Relaxed structures from a DFT study of Zr on Pt's site in free-standing monolayer 1T-PtSe2

They can include metastable forms and reference structures, such as a clean host or a free molecule. Learned potentials proposed many of the starting structures, and made any amorphous part.

A slab (Pt24Se50Zr, charge -1, net moment 1 μB), relaxed in HSE06:
75
Lattice="18.4601 0 0 -9.23 15.9869 0 0 0 19" pbc="T T F"
Se 1.976 1.138 7.852
Se 16.463 1.148 7.928
Se 3.8 4.334 7.971
Se 5.527 1.057 8.055
Se 9.222 1.06 8.081
Se 12.905 1.057 8.085
Se -0.045 4.228 8.112
Se 14.788 4.236 8.103
Se 7.394 4.272 8.052
Se 11.069 4.272 8.067
Se -1.854 7.449 8.098
Se 1.827 7.447 8.085
Se 5.541 7.472 8.064
Se 9.233 7.477 8.081
Se 12.92 7.456 8.087
Se -3.701 10.656 8.099
Se -0.015 10.651 8.088
Se 3.685 10.658 8.094
Se 7.382 10.673 8.097
Se 11.067 10.68 8.109
Se -5.559 13.838 8.094
Se -1.862 13.847 8.084
Se 1.835 13.851 8.088
Se 5.536 13.853 8.106
Se 9.22 13.857 8.107
Pt 5.537 3.203 9.339
Pt 3.679 0.005 9.356
Pt 14.753 0.002 9.39
Pt 1.801 3.142 9.362
Pt 9.225 3.197 9.372
Pt 12.905 3.191 9.382
Pt 16.594 3.175 9.438
Pt -0.006 6.371 9.395
Pt 3.693 6.388 9.356
Pt 7.381 6.399 9.367
Pt 11.069 6.397 9.384
Pt 14.766 6.378 9.395
Pt -1.854 9.583 9.396
Pt 1.836 9.582 9.385
Pt 5.532 9.596 9.39
Pt 9.223 9.604 9.398
Pt 12.913 9.592 9.396
Pt -3.707 12.788 9.397
Pt -0.013 12.783 9.388
Pt 3.684 12.787 9.397
Pt 7.375 12.805 9.419
Pt 11.064 12.806 9.425
Pt -1.866 15.985 9.376
Pt 1.836 15.981 9.392
Zr 0.036 0.389 9.473
Se 3.692 2.146 10.63
Se 1.864 5.277 10.642
Se 5.534 5.322 10.649
Se 7.368 2.132 10.669
Se 11.066 2.128 10.687
Se 14.723 2.117 10.714
Se -1.854 5.31 10.708
Se 9.22 5.326 10.674
Se 12.908 5.319 10.688
Se -3.699 8.513 10.695
Se -0.003 8.513 10.693
Se 3.677 8.514 10.689
Se 7.373 8.524 10.683
Se 11.069 8.525 10.695
Se -5.54 11.714 10.71
Se -1.854 11.72 10.696
Se 1.832 11.715 10.69
Se 5.518 11.721 10.711
Se 9.216 11.733 10.709
Se -3.726 14.936 10.675
Se -0.019 14.916 10.689
Se 3.694 14.923 10.693
Se -7.3 14.893 10.804
Se 7.305 14.893 10.784
Se -0.181 2.306 11.148

A slab (Pt24Se50Zr, charge -2), relaxed in HSE06:
75
Lattice="18.4601 0 0 -9.23 15.9869 0 0 0 19" pbc="T T F"
Se 4.095 4.502 7.662
Se 1.944 1.1 7.808
Se 5.544 1.059 7.938
Se 16.467 1.152 7.924
Se 7.438 4.292 7.942
Se 9.245 1.07 7.993
Se 12.921 1.059 8.038
Se 11.078 4.295 7.989
Se -1.856 7.442 8.034
Se 1.831 7.435 7.985
Se 5.571 7.503 7.969
Se 9.263 7.506 8.013
Se 12.933 7.467 8.035
Se -0.01 10.644 8.002
Se -3.695 10.654 8.033
Se 3.703 10.66 8.023
Se 7.4 10.683 8.045
Se -5.556 13.829 8.027
Se -1.854 13.841 7.993
Se 1.848 13.85 8.009
Se -0.073 4.176 8.078
Se 14.796 4.241 8.058
Se 11.074 10.701 8.067
Se 5.551 13.86 8.07
Se 9.219 13.914 8.112
Pt 1.796 3.107 9.226
Pt 5.574 3.223 9.19
Pt 3.727 6.394 9.221
Pt 3.7 0.015 9.259
Pt 7.377 0.003 9.272
Pt 9.242 3.205 9.289
Pt 12.901 3.193 9.325
Pt 0.007 6.348 9.309
Pt -3.684 6.38 9.348
Pt 7.401 6.412 9.268
Pt 11.082 6.408 9.323
Pt -5.536 9.603 9.343
Pt -1.843 9.578 9.323
Pt 1.845 9.571 9.293
Pt 5.545 9.602 9.327
Pt -3.694 12.791 9.323
Pt -0.004 12.78 9.302
Pt 3.688 12.784 9.334
Pt 1.842 15.98 9.32
Pt 14.752 0.001 9.366
Pt 16.566 3.165 9.439
Pt 9.236 9.619 9.351
Pt -7.388 12.831 9.386
Pt 7.38 12.814 9.387
Zr 0.018 0.464 9.531
Se 3.7 2.19 10.457
Se 1.904 5.228 10.482
Se 5.549 5.322 10.515
Se 7.373 2.129 10.571
Se 11.072 2.117 10.629
Se 9.224 5.329 10.59
Se 12.91 5.32 10.634
Se -3.684 8.522 10.638
Se 0.016 8.502 10.604
Se 3.675 8.502 10.606
Se 7.38 8.522 10.613
Se 11.083 8.533 10.646
Se -1.837 11.721 10.618
Se 1.833 11.704 10.607
Se -3.698 14.949 10.583
Se -0.018 14.914 10.601
Se 3.68 14.913 10.643
Se 14.685 2.116 10.691
Se -1.835 5.32 10.66
Se -5.52 11.728 10.653
Se 5.511 11.73 10.671
Se 9.225 11.747 10.672
Se -7.258 14.925 10.748
Se 7.301 14.885 10.763
Se -0.496 2.169 11.338

A slab (Pt24Se50Zr, charge +2), relaxed in rev-vdW-DF2:
75
Lattice="18.5935 0 0 -9.2967 16.1024 0 0 0 19" pbc="T T F"
Se 9.272 13.703 7.875
Se 16.635 1.075 7.963
Se 0.041 4.301 8.117
Se 14.916 4.279 8.149
Se 9.321 7.51 8.142
Se 13.071 1.037 8.166
Se 1.81 1.108 8.169
Se 5.486 1.07 8.212
Se 9.281 1.057 8.166
Se 3.725 4.328 8.168
Se 7.431 4.278 8.161
Se 11.178 4.273 8.159
Se -1.849 7.516 8.175
Se 1.864 7.541 8.181
Se 5.587 7.536 8.166
Se 13.045 7.522 8.183
Se -0.013 10.743 8.197
Se -3.727 10.76 8.195
Se 3.703 10.752 8.203
Se 7.44 10.766 8.163
Se 11.171 10.765 8.167
Se 1.853 13.942 8.191
Se 5.566 13.934 8.164
Se -5.628 14.008 8.203
Se -1.895 13.957 8.189
Pt -1.785 3.144 9.412
Pt 7.398 0.008 9.503
Pt 11.169 0.003 9.487
Pt 1.876 3.248 9.5
Pt 5.56 3.233 9.509
Pt 9.302 3.21 9.486
Pt 13.056 3.201 9.474
Pt -3.691 6.41 9.496
Pt 0.02 6.432 9.49
Pt 7.454 6.436 9.469
Pt 11.176 6.427 9.482
Pt 3.735 6.469 9.499
Pt -5.582 9.674 9.511
Pt -1.87 9.66 9.513
Pt 1.847 9.673 9.529
Pt 5.589 9.68 9.499
Pt 9.307 9.66 9.467
Pt -3.756 12.907 9.525
Pt -0.022 12.892 9.516
Pt 3.712 12.889 9.531
Pt 7.444 12.894 9.5
Pt 11.103 12.915 9.5
Zr 9.081 15.733 9.5
Pt 5.633 16.072 9.498
Pt 3.616 0.026 9.587
Se 0.055 2.122 10.83
Se 14.946 2.13 10.796
Se 7.434 2.157 10.824
Se 11.182 2.152 10.804
Se -1.816 5.285 10.787
Se 13.035 5.337 10.809
Se 1.887 5.39 10.83
Se 5.6 5.384 10.817
Se 9.31 5.36 10.802
Se -3.725 8.566 10.832
Se -0.01 8.574 10.837
Se 3.733 8.606 10.832
Se 7.46 8.583 10.795
Se 11.148 8.576 10.808
Se -5.638 11.838 10.833
Se -1.888 11.816 10.84
Se 5.604 11.825 10.835
Se 9.284 11.787 10.834
Se -3.751 15.057 10.849
Se -0.007 15.058 10.816
Se 3.738 15.056 10.831
Se 3.705 2.186 10.882
Se 1.844 11.826 10.856
Se -7.387 14.945 11.035
Se 7.23 14.88 11.125

A slab (Pt24Se50Zr, charge +1, net moment 1 μB), relaxed in r2SCAN+rVV10:
75
Lattice="18.4222 0 0 -9.2111 15.9541 0 0 0 19" pbc="T T F"
Se 9.189 13.591 7.9
Se 16.471 1.089 7.996
Se 1.84 1.095 8.133
Se 5.464 1.047 8.198
Se 9.201 1.045 8.169
Se 12.937 1.027 8.176
Se 7.361 4.238 8.166
Se 11.066 4.235 8.163
Se 14.76 4.242 8.163
Se 0.018 4.252 8.153
Se 3.679 4.264 8.174
Se -1.839 7.441 8.187
Se 9.219 7.436 8.156
Se 12.911 7.444 8.184
Se 1.838 7.451 8.188
Se 5.525 7.451 8.171
Se -3.694 10.643 8.196
Se -0.012 10.633 8.198
Se 3.671 10.638 8.195
Se 11.058 10.65 8.173
Se 7.362 10.655 8.171
Se -5.559 13.848 8.193
Se -1.869 13.816 8.193
Se 1.836 13.806 8.191
Se 5.515 13.807 8.173
Pt 7.34 -0.001 9.501
Pt -1.806 3.14 9.453
Pt 1.845 3.196 9.501
Pt 5.512 3.189 9.5
Pt 9.211 3.178 9.488
Pt 12.917 3.17 9.482
Pt -3.672 6.357 9.503
Pt 0.005 6.369 9.504
Pt 3.687 6.386 9.502
Pt 7.371 6.372 9.483
Pt 11.061 6.366 9.487
Pt -1.853 9.567 9.517
Pt 1.833 9.571 9.521
Pt 5.529 9.577 9.501
Pt 9.209 9.565 9.48
Pt 12.885 9.574 9.51
Pt -3.713 12.771 9.522
Pt -0.016 12.762 9.517
Pt 3.679 12.758 9.522
Pt 7.371 12.765 9.5
Pt 11.015 12.776 9.497
Zr 9.037 15.644 9.502
Pt 1.849 15.946 9.493
Pt 5.558 15.927 9.506
Pt 3.621 0.005 9.55
Se 7.363 2.128 10.818
Se 11.064 2.122 10.808
Se 14.773 2.11 10.81
Se -1.825 5.256 10.806
Se 1.852 5.317 10.83
Se 5.534 5.317 10.816
Se 9.214 5.306 10.806
Se 12.899 5.29 10.812
Se -3.696 8.491 10.835
Se -0.01 8.495 10.838
Se 3.69 8.511 10.833
Se 7.377 8.498 10.807
Se 11.038 8.493 10.812
Se -5.579 11.716 10.828
Se -1.865 11.701 10.841
Se 1.832 11.703 10.847
Se 5.547 11.704 10.829
Se 9.199 11.678 10.828
Se -3.707 14.904 10.841
Se -0.008 14.904 10.82
Se 3.694 14.902 10.829
Se 0.028 2.138 10.868
Se 3.671 2.141 10.85
Se -7.291 14.806 11.009
Se 7.176 14.753 11.1

A slab (Pt24Se50Zr, charge +1, net moment 1 μB), relaxed in rev-vdW-DF2:
75
Lattice="18.5935 0 0 -9.2967 16.1024 0 0 0 19" pbc="T T F"
Se 9.271 13.709 7.875
Se 16.643 1.095 7.997
Se 0.025 4.296 8.146
Se 13.071 1.043 8.179
Se 1.835 1.094 8.157
Se 5.516 1.067 8.202
Se 9.293 1.064 8.172
Se 3.717 4.31 8.175
Se 7.434 4.285 8.171
Se 11.174 4.28 8.167
Se 14.902 4.289 8.16
Se -1.852 7.517 8.181
Se 1.861 7.528 8.183
Se 5.582 7.528 8.172
Se 9.309 7.513 8.156
Se 13.035 7.523 8.183
Se -0.007 10.741 8.193
Se 3.711 10.746 8.194
Se -3.725 10.752 8.191
Se 7.436 10.765 8.168
Se 11.164 10.759 8.168
Se 1.861 13.944 8.191
Se 5.571 13.944 8.171
Se -5.61 13.991 8.192
Se -1.882 13.954 8.191
Pt -1.814 3.171 9.446
Pt 7.412 0.007 9.503
Pt 11.172 0.001 9.495
Pt 1.863 3.228 9.501
Pt 5.566 3.226 9.506
Pt 9.302 3.216 9.493
Pt 13.045 3.206 9.485
Pt -3.7 6.423 9.501
Pt 0.011 6.434 9.499
Pt 7.445 6.439 9.486
Pt 11.169 6.434 9.489
Pt 3.726 6.453 9.502
Pt -5.585 9.675 9.509
Pt -1.866 9.664 9.512
Pt 1.855 9.668 9.518
Pt 5.586 9.675 9.501
Pt 9.299 9.663 9.478
Pt -3.745 12.9 9.52
Pt -0.012 12.89 9.515
Pt 3.719 12.885 9.524
Pt 7.446 12.896 9.5
Pt 11.114 12.908 9.491
Zr 9.092 15.74 9.502
Pt 5.623 16.08 9.511
Pt 3.652 0.014 9.558
Se 0.029 2.133 10.844
Se 11.174 2.149 10.813
Se 14.922 2.137 10.812
Se 7.436 2.155 10.824
Se -1.835 5.311 10.803
Se 13.026 5.347 10.813
Se 1.873 5.373 10.829
Se 5.589 5.375 10.821
Se 9.305 5.364 10.811
Se -3.726 8.58 10.832
Se -0.006 8.581 10.834
Se 3.729 8.598 10.832
Se 7.451 8.587 10.809
Se 11.145 8.583 10.812
Se -5.632 11.84 10.824
Se -1.88 11.818 10.837
Se 1.853 11.819 10.847
Se 5.605 11.823 10.833
Se 9.29 11.795 10.83
Se -3.738 15.05 10.844
Se 3.737 15.048 10.834
Se -0.002 15.051 10.82
Se 3.706 2.169 10.857
Se -7.371 14.957 11.009
Se 7.238 14.883 11.125

A slab (Pt24Se50Zr), relaxed in rev-vdW-DF2:
75
Lattice="18.5935 0 0 -9.2967 16.1024 0 0 0 19" pbc="T T F"
Se 16.514 1.169 7.873
Se 9.302 13.856 8.036
Se 1.846 1.096 8.149
Se 5.56 1.065 8.176
Se 9.299 1.066 8.17
Se 13.039 1.052 8.168
Se 0.012 4.287 8.176
Se 3.699 4.285 8.178
Se 7.432 4.292 8.164
Se 11.159 4.29 8.156
Se 14.897 4.285 8.161
Se -1.854 7.509 8.186
Se 1.851 7.518 8.186
Se 5.582 7.529 8.162
Se 9.301 7.522 8.161
Se 13.034 7.509 8.179
Se -3.716 10.732 8.187
Se -0.001 10.735 8.191
Se 11.172 10.726 8.162
Se 3.716 10.752 8.189
Se 7.451 10.795 8.185
Se 1.864 13.949 8.19
Se -5.586 13.962 8.176
Se -1.863 13.952 8.185
Se 5.58 13.953 8.182
Pt 3.679 0 9.499
Pt 7.426 0 9.499
Pt 11.166 0 9.5
Pt 14.896 0 9.5
Zr 18.201 0.002 9.502
Pt 1.852 3.219 9.521
Pt 5.569 3.217 9.492
Pt 9.295 3.22 9.486
Pt 13.022 3.214 9.478
Pt 16.746 3.184 9.475
Pt -3.706 6.421 9.504
Pt 0.004 6.431 9.511
Pt 3.722 6.442 9.492
Pt 7.439 6.444 9.486
Pt 11.159 6.439 9.487
Pt -5.575 9.66 9.506
Pt -1.858 9.658 9.513
Pt 1.862 9.663 9.512
Pt 5.591 9.682 9.494
Pt 9.301 9.671 9.487
Pt -3.728 12.885 9.506
Pt -0.002 12.883 9.512
Pt 3.725 12.889 9.522
Pt 7.449 12.918 9.525
Pt 11.149 12.883 9.478
Se 3.711 2.141 10.823
Se 7.433 2.151 10.813
Se 11.161 2.154 10.81
Se 14.877 2.15 10.818
Se -1.846 5.309 10.814
Se 1.875 5.376 10.837
Se 5.581 5.37 10.812
Se 9.296 5.368 10.808
Se 13.013 5.351 10.81
Se -3.715 8.573 10.836
Se 0.004 8.581 10.837
Se 3.737 8.593 10.819
Se 7.443 8.594 10.812
Se 11.148 8.585 10.812
Se -5.598 11.818 10.82
Se -1.865 11.81 10.834
Se 1.863 11.812 10.843
Se 5.6 11.817 10.838
Se 9.309 11.816 10.823
Se -7.451 15.007 10.849
Se -3.737 15.038 10.822
Se 0.002 15.037 10.828
Se 3.742 15.051 10.831
Se 0.006 2.249 10.965
Se 7.217 14.934 11.127

A slab (Pt24Se50Zr, charge -1, net moment 1 μB), relaxed in r2SCAN+rVV10:
75
Lattice="18.4222 0 0 -9.2111 15.9541 0 0 0 19" pbc="T T F"
Se 1.997 1.158 7.848
Se 16.444 1.144 7.94
Se 3.765 4.306 8.024
Se 5.523 1.058 8.083
Se 9.208 1.06 8.11
Se 12.879 1.059 8.105
Se -0.028 4.237 8.111
Se 14.765 4.227 8.12
Se 7.366 4.265 8.078
Se 11.054 4.266 8.084
Se -1.841 7.44 8.113
Se 1.835 7.439 8.105
Se 5.531 7.449 8.086
Se 12.901 7.442 8.101
Se 9.216 7.46 8.098
Se -3.684 10.638 8.115
Se -0.005 10.635 8.109
Se 3.684 10.64 8.114
Se 7.374 10.655 8.108
Se 11.053 10.659 8.12
Se -5.54 13.815 8.107
Se -1.849 13.825 8.108
Se 1.838 13.827 8.111
Se 5.532 13.829 8.118
Se 9.216 13.833 8.105
Pt 3.671 0.008 9.395
Pt 7.354 0.001 9.425
Pt 14.734 0.007 9.421
Pt 1.797 3.14 9.408
Pt 5.524 3.196 9.395
Pt 9.214 3.192 9.417
Pt 12.883 3.187 9.423
Pt 0.001 6.367 9.433
Pt 3.689 6.377 9.406
Pt 7.37 6.388 9.412
Pt 11.052 6.386 9.422
Pt 14.743 6.366 9.431
Pt -5.529 9.575 9.431
Pt -1.844 9.568 9.435
Pt 1.841 9.569 9.429
Pt 5.529 9.582 9.428
Pt 9.21 9.587 9.432
Pt -3.694 12.766 9.436
Pt -0.005 12.762 9.434
Pt 3.686 12.766 9.437
Pt 7.373 12.787 9.446
Pt 1.839 15.952 9.438
Zr 0.076 0.387 9.475
Pt 16.589 3.17 9.462
Pt -7.373 12.782 9.454
Se 3.683 2.136 10.707
Se 7.353 2.133 10.739
Se 1.859 5.272 10.711
Se 5.528 5.316 10.724
Se 9.21 5.318 10.735
Se 12.889 5.312 10.746
Se 7.366 8.513 10.742
Se -3.721 14.909 10.736
Se 11.056 2.124 10.759
Se 14.718 2.116 10.767
Se -1.843 5.3 10.76
Se -3.685 8.498 10.754
Se 0.003 8.499 10.756
Se 3.678 8.499 10.753
Se 11.052 8.511 10.752
Se -5.526 11.693 10.766
Se -1.847 11.699 10.76
Se 1.839 11.697 10.756
Se 5.525 11.71 10.767
Se 9.206 11.713 10.761
Se -0.012 14.888 10.761
Se 3.701 14.9 10.753
Se 7.318 14.885 10.822
Se -7.287 14.864 10.86
Se -0.107 2.325 11.152

A slab (Pt24Se50Zr, charge -1, net moment 1 μB), relaxed in rev-vdW-DF2:
75
Lattice="18.5935 0 0 -9.2967 16.1024 0 0 0 19" pbc="T T F"
Se 2.03 1.21 7.849
Se 16.631 1.129 7.991
Se 5.562 1.066 8.132
Se 12.993 1.067 8.132
Se -0.006 4.3 8.121
Se 3.719 4.293 8.131
Se 7.422 4.303 8.12
Se 11.168 4.298 8.121
Se -1.857 7.509 8.139
Se 1.86 7.518 8.14
Se 5.571 7.518 8.135
Se 9.299 7.53 8.126
Se 13.024 7.505 8.133
Se -3.719 10.735 8.142
Se 0 10.74 8.142
Se 3.719 10.739 8.144
Se 7.441 10.76 8.142
Se 11.158 10.757 8.147
Se -5.596 13.948 8.14
Se -1.868 13.956 8.145
Se 1.853 13.956 8.15
Se 5.587 13.958 8.141
Se 9.32 13.975 8.137
Se 9.281 1.068 8.156
Se 14.897 4.26 8.154
Pt 3.677 0.009 9.436
Pt 14.873 0.006 9.443
Pt 5.579 3.22 9.449
Zr 0.154 0.39 9.49
Pt -1.815 3.188 9.487
Pt 1.818 3.189 9.459
Pt 9.292 3.22 9.459
Pt 13.008 3.212 9.457
Pt -3.708 6.421 9.46
Pt -0.002 6.432 9.468
Pt 3.714 6.434 9.459
Pt 7.439 6.447 9.453
Pt 11.152 6.44 9.453
Pt -5.579 9.661 9.46
Pt -1.862 9.658 9.465
Pt 1.86 9.664 9.466
Pt 5.582 9.675 9.463
Pt 9.296 9.675 9.462
Pt -7.438 12.896 9.491
Pt -3.733 12.882 9.47
Pt -0.006 12.883 9.471
Pt 3.723 12.888 9.469
Pt 7.454 12.921 9.472
Pt -1.885 16.101 9.472
Pt 1.852 16.1 9.475
Se 3.716 2.143 10.774
Se 7.41 2.144 10.793
Se 11.166 2.145 10.795
Se 14.86 2.129 10.787
Se -1.857 5.338 10.788
Se 1.859 5.33 10.77
Se 5.579 5.363 10.775
Se 9.295 5.366 10.772
Se 13.012 5.36 10.777
Se -3.719 8.574 10.783
Se -0.001 8.582 10.791
Se 3.717 8.585 10.789
Se 7.44 8.594 10.779
Se 11.153 8.587 10.78
Se -5.578 11.797 10.805
Se -1.87 11.808 10.793
Se 1.857 11.811 10.796
Se 5.588 11.825 10.79
Se 9.291 11.82 10.794
Se -3.781 15.048 10.774
Se -0.02 15.025 10.805
Se 3.735 15.044 10.787
Se 7.413 15.053 10.826
Se -7.371 14.988 10.918
Se 0.014 2.372 11.151

A slab (Pt24Se50Zr, charge -2), relaxed in r2SCAN+rVV10:
75
Lattice="18.4222 0 0 -9.2111 15.9541 0 0 0 19" pbc="T T F"
Se 4.002 4.451 7.693
Se 1.958 1.117 7.753
Se 5.523 1.056 7.924
Se 16.445 1.141 7.901
Se 7.398 4.281 7.921
Se 5.546 7.477 7.947
Se 9.218 1.067 7.974
Se 12.886 1.058 8.015
Se -0.065 4.177 8.036
Se 14.762 4.227 8.027
Se 11.048 4.285 7.957
Se -1.852 7.429 8.002
Se 1.826 7.422 7.965
Se 12.9 7.45 7.998
Se 9.23 7.486 7.984
Se -3.689 10.634 8.002
Se -0.01 10.625 7.98
Se 3.691 10.64 7.999
Se 7.379 10.666 8.012
Se 11.047 10.679 8.03
Se -5.548 13.803 7.996
Se -1.853 13.816 7.973
Se 1.84 13.824 7.988
Se 5.537 13.836 8.039
Se 9.205 13.893 8.071
Pt 1.8 3.106 9.212
Pt 5.54 3.21 9.206
Pt 3.702 6.375 9.236
Pt 3.68 0.012 9.257
Pt 7.354 0.004 9.276
Pt 9.219 3.197 9.286
Pt 12.867 3.188 9.32
Pt 0.002 6.339 9.304
Pt 7.375 6.396 9.27
Pt 11.052 6.395 9.312
Pt 14.741 6.367 9.333
Pt -5.53 9.582 9.328
Pt -1.843 9.56 9.317
Pt 1.838 9.554 9.294
Pt 5.529 9.587 9.32
Pt 9.211 9.6 9.338
Pt -3.692 12.765 9.317
Pt -0.007 12.755 9.303
Pt 3.68 12.761 9.33
Pt 1.833 15.949 9.321
Pt 14.724 0.005 9.357
Pt 16.545 3.161 9.418
Pt -7.377 12.801 9.372
Pt 7.367 12.796 9.372
Zr 0.062 0.476 9.5
Se 3.676 2.174 10.495
Se 1.882 5.213 10.518
Se 7.345 2.131 10.591
Se 5.529 5.31 10.551
Se 9.202 5.318 10.606
Se 12.879 5.312 10.643
Se -3.683 8.503 10.647
Se 0.009 8.485 10.624
Se 3.665 8.481 10.625
Se 7.36 8.509 10.627
Se -1.841 11.696 10.636
Se 1.829 11.683 10.628
Se -3.705 14.917 10.603
Se -0.025 14.885 10.625
Se 11.045 2.114 10.652
Se 14.672 2.115 10.703
Se -1.84 5.31 10.668
Se 11.054 8.516 10.654
Se -5.516 11.7 10.663
Se 5.506 11.716 10.684
Se 9.203 11.724 10.679
Se 3.674 14.887 10.66
Se -7.256 14.886 10.765
Se 7.306 14.878 10.759
Se -0.435 2.203 11.307

A slab (Pt24Se50Zr, charge -2), relaxed in rev-vdW-DF2:
75
Lattice="18.5935 0 0 -9.2967 16.1024 0 0 0 19" pbc="T T F"
Se 1.98 1.137 7.744
Se 4 4.461 7.742
Se 5.574 1.069 7.943
Se 16.598 1.152 7.865
Se 7.448 4.321 7.937
Se 9.303 1.075 7.993
Se 13.004 1.069 8.018
Se -0.053 4.232 8.014
Se 11.156 4.32 7.966
Se 14.901 4.259 8.028
Se -1.866 7.5 8.003
Se 1.851 7.497 7.972
Se 5.597 7.533 7.956
Se 9.314 7.55 7.989
Se 13.024 7.515 8.004
Se -3.722 10.735 8.007
Se -0.008 10.728 7.988
Se 3.726 10.74 8.004
Se 7.45 10.766 8.011
Se 11.154 10.775 8.03
Se -5.598 13.936 7.998
Se -1.869 13.948 7.986
Se 1.858 13.954 7.999
Se 5.59 13.963 8.034
Se 9.294 14.028 8.063
Pt 1.796 3.131 9.237
Pt 5.587 3.236 9.237
Pt 3.705 0.014 9.264
Pt 7.421 0.003 9.295
Pt 14.87 0.007 9.345
Pt 9.306 3.225 9.3
Pt 12.99 3.217 9.328
Pt 0.004 6.404 9.306
Pt 3.736 6.433 9.254
Pt 14.883 6.42 9.336
Pt 7.445 6.454 9.285
Pt 11.157 6.452 9.319
Pt 1.858 9.647 9.303
Pt -5.58 9.669 9.332
Pt -1.86 9.65 9.322
Pt 5.583 9.678 9.324
Pt 9.298 9.688 9.339
Pt -3.728 12.885 9.325
Pt -0.006 12.876 9.315
Pt 3.719 12.882 9.335
Pt 1.854 16.098 9.334
Pt 16.727 3.183 9.397
Pt -7.446 12.923 9.368
Pt 7.441 12.919 9.368
Zr 0.051 0.486 9.456
Se 3.701 2.187 10.522
Se 1.894 5.268 10.532
Se 7.412 2.151 10.612
Se 5.581 5.363 10.577
Se 9.292 5.367 10.617
Se 13.004 5.361 10.65
Se 0.009 8.564 10.631
Se 3.704 8.563 10.633
Se 7.432 8.592 10.633
Se -1.861 11.805 10.646
Se 1.851 11.794 10.639
Se -0.022 15.024 10.641
Se -3.751 15.055 10.616
Se 11.158 2.132 10.669
Se 14.832 2.132 10.697
Se -1.848 5.346 10.663
Se -3.715 8.578 10.652
Se 11.157 8.595 10.658
Se -5.572 11.81 10.667
Se 5.567 11.83 10.687
Se 9.292 11.835 10.678
Se 3.726 15.031 10.664
Se 7.392 15.034 10.748
Se -7.354 15.033 10.751
Se -0.337 2.256 11.258
